Simulation summary

compound & symmetry & functional & result \\
\hline
MnMo2WB4 & #38 & r2SCAN & DOS at the Fermi level (SOC included) 0.38 per eV per atom \\
RuZrB4 & #55 & r2SCAN & ΔHf -0.65 eV atom⁻¹ \\
FeNi2Te3 & #11 & r²SCAN+rVV10 & number of electrons in occupied 3d states per Ni atom 8.9; mean energy of the filled nickel 3d states measured from the Fermi level -2.11 eV; number of electrons in occupied 3d states per Fe atom 6.6; mean energy of the filled iron 3d states measured from the Fermi level -3.29 eV; number of electrons in occupied 5s states per Te atom 1.9; mean energy of the filled tellurium 5s states measured from the Fermi level -11.81 eV \\
Sc2Se & #194 & r2SCAN & ρλ product along the least favorable axis 35.3 ×10⁻¹⁶ Ω m²; transport spin polarisation -12 % \\
Au2CoSc8 & #12 & r2SCAN & Co spin moment magnitude (with SOC) 1.25 μ_B; net μ_spin (SOC) 0.98 μB per formula unit \\
Y3BBi & #65 & r²SCAN+rVV10 & average Bader volume per Y atom 18.9 Å³; average Bader volume per B atom 23.7 Å³; average Bader volume per Bi atom 48.1 Å³ \\
Ga2NiLa8 & #12 & r2SCAN & calculated band-gap energy 0.00 eV \\
Al3PtSc2 & #194 & r2SCAN & plasma energy ħω_p 2.77 eV; vF,rms 2.89 ×10⁵ m/s; electrical resistivity times electron MFP 20.1 ×10⁻¹⁶ Ω m²; plasma frequency along the direction where it is lowest 2.21 eV; max. plasma freq. 3.65 eV; resistivity scaling figure of merit ρλ for the best axis 11.7 ×10⁻¹⁶ Ω m² \\
Ni4MgCa2Ge3 & #115 & r2SCAN & Vzz(Ca) 1.10 ×10²¹ V/m²; EFG asymmetry parameter η at the Ca site 0.23; magnitude of CQ(Ca) 1.09 MHz; highest Ca NQR frequency 0.232 MHz; Vzz(Mg) 0.46 ×10²¹ V/m²; EFG asymmetry parameter η at the Mg site 0.00 \\
Mg2KRbSb2 & #99 & HSE06 & calculated Eg^dir 1.80 eV; calculated band gap with SOC 1.54 eV; calculated smallest direct gap including spin–orbit coupling (SOC) 1.59 eV \\
GaCr2Mo & #40 & r2SCAN & shear modulus μ 102 GPa; E 242 GPa; ν 0.19; calculated density 8.15 g/cm³; bulk modulus 131 GPa; A^U 0.10 \\
PdSc3Si2 & #62 & r2SCAN & DOS at the Fermi level 0.48 per eV per atom \\
AuCaSrSb & #216 & r²SCAN+rVV10 & B/G 1.90; longitudinal acoustic velocity 3.46 km s⁻¹; transverse elastic wave velocity vt 1.93 km s⁻¹; vm 2.15 km s⁻¹; Debye temperature TD 210 K; amorphous limit of the lattice thermal conductivity 0.44 W m⁻¹ K⁻¹ \\
PrPdP & P63/mmc & r2SCAN & imaginary part of the dielectric constant due to interband transitions at 3 eV 9.2; imaginary part of the dielectric constant due to interband transitions at 5 eV 8.5 \\
In2PdIr & #123 & r2SCAN & number of electrons in occupied 5d states per Ir atom 8.2; mean energy of the filled iridium 5d states measured from the Fermi level -2.81 eV; number of electrons in occupied 4d states per Pd atom 9.4; mean energy of the filled palladium 4d states measured from the Fermi level -3.44 eV; number of electrons in occupied 5s states per In atom 1.0; mean energy of the filled indium 5s states measured from the Fermi level -7.19 eV \\
RhFeAs & #11 & r2SCAN & calculated band-gap energy 0.00 eV \\